Computed values

W in Pm-3n, Li migration by the vacancy mechanism, on W's site, paired with a vacancy of W / PBEsol on r2SCAN geometries (remark: the same calculation in r2SCAN missed its lab check on differences between solutes) / activation energy of diffusion with equilibrium vacancies 6.04 eV / Ea for diffusion at constant cv 2.28 eV
nickel disilicide (NiSi2) in Fm-3m, vacancy-mediated migration of sodium, Si-site species + V_Si pair, chemical-potential range cut off by elemental precipitation or spontaneous vacancies, stability against other compounds not imposed / optB86b-vdW on r2SCAN geometries (remark: the same calculation in r2SCAN missed its lab check; diffusion in real samples may be far faster) / diffusion activation energy at the equilibrium vacancy concentration under Ni-rich conditions 1.31 eV / diffusion activation energy at the equilibrium vacancy concentration under Si-rich conditions 1.80 eV
rhenium (Re) in P63/mmc, vacancy-mediated migration of lanthanum, substitutional on the Re site, paired with V_Re / PBEsol on r2SCAN geometries (remark: the same calculation in r2SCAN missed its lab check on differences between solutes; may not be converged with the cell's size) / activation energy of diffusion with equilibrium vacancies 4.22 eV / Ea for diffusion at constant cv 0.72 eV
Ni2Al3 in P-3m1, Li migration by the vacancy mechanism, on Ni's site, paired with a vacancy of Ni, rich limits set by the pure elements or spontaneous vacancies, ignoring other compounds / RPBE on r2SCAN geometries (remark: the same calculation in r2SCAN missed its lab check; the whole cell distorts, so it may depend on the cell's size; diffusion in real samples may be far faster) / diffusion activation energy at the equilibrium vacancy concentration under Ni-rich conditions 4.17 eV / diffusion activation energy at the equilibrium vacancy concentration under Al-rich conditions 2.68 eV
tantalum monocarbide (TaC) in Fm-3m, vacancy-mediated migration of yttrium, Ta-site species + V_Ta pair, chemical-potential range cut off by elemental precipitation or spontaneous vacancies, stability against other compounds not imposed / PBEsol on r2SCAN geometries (remark: the same calculation in r2SCAN missed its lab check; diffusion in real samples may be far faster) / diffusion activation energy at the equilibrium vacancy concentration under Ta-rich conditions 8.93 eV / diffusion activation energy at the equilibrium vacancy concentration under C-rich conditions 8.50 eV
zirconium boride (ZrB2) in P6/mmm, vacancy-mediated migration of potassium, Zr-site species + V_Zr pair, chemical-potential range cut off by elemental precipitation or spontaneous vacancies, stability against other compounds not imposed / RPBE on r2SCAN geometries (remark: the same calculation in r2SCAN missed its lab check; may not be converged with the cell's size; diffusion in real samples may be far faster) / diffusion activation energy at the equilibrium vacancy concentration under Zr-rich conditions 10.19 eV / diffusion activation energy at the equilibrium vacancy concentration under B-rich conditions 7.20 eV
titanium trialuminide (TiAl3) in I4/mmm, vacancy-mediated migration of niobium, initial Nb substitution on the Al sublattice with an Al vacancy, most stable pair places Nb on a Ti site, chemical-potential bounds set by the pure elements or zero vacancy formation energy, no other compounds considered / PBEsol on r2SCAN geometries (remark: the same calculation in r2SCAN missed its lab check; diffusion in real samples may be far faster) / diffusion activation energy at the equilibrium vacancy concentration under Ti-rich conditions 3.00 eV / diffusion activation energy at the equilibrium vacancy concentration under Al-rich conditions 3.54 eV
moly disilicide (MoSi2) in I4/mmm, vacancy-mediated migration of scandium, Mo-site species + V_Mo pair, chemical-potential range cut off by elemental precipitation or spontaneous vacancies, stability against other compounds not imposed / PBEsol on r2SCAN geometries (remark: the same calculation in r2SCAN missed its lab check; may not be converged with the cell's size; an upper bound; diffusion in real samples may be far faster) / diffusion activation energy at the equilibrium vacancy concentration under Mo-rich conditions 9.78 eV / diffusion activation energy at the equilibrium vacancy concentration under Si-rich conditions 7.98 eV